interstitial H near the interface of SiO2 on Si(001) under 1.5% biaxial compression, 0.5 Å into the amorphous SiO2 from interface 1, bonded to 1 Si at charge +1, bonded to 1 Si at charge -1 | DFT (r2SCAN) (remark: one site in one model; shallow levels aren't counted) | stable charge across the gap of Si 1 e
Si₄O₅N₂ on a Si(001) substrate, Si dangling bond (backed by three Si, a model of the Pb1 centre) with added NH2 near the interface, 1.1 Å on the silicon side of interface no. 2 | hybrid DFT (HSE06) (remark: one site in one model; shallow levels aren't counted; a lower structure may be missing) | stable charge across the gap of Si 0.00 e
Si vacancy near the HfO₂/Si(001) interface, 0.3 Å into the Si from interface 1, the upper (001) face of Si against HfO2, at a site bonded to 2 O + 2 Si | HISS (remark: one site in one model; shallow levels aren't counted; includes a wider rearrangement of the stack) | stable charge across the gap of Si 0.00 e
interstitial O near the interfaces of HfO₂ on an interfacial SiO₂ layer on Si(001), depth 0.6 Å in Si at interface 1 (top (001) Si face against SiO₂), bonded to 2 Si in charge state 0 and to 2 Si in charge state -2 | TASK (remark: one site in one model; shallow levels aren't counted) | stable charge across the gap of Si 0.00 e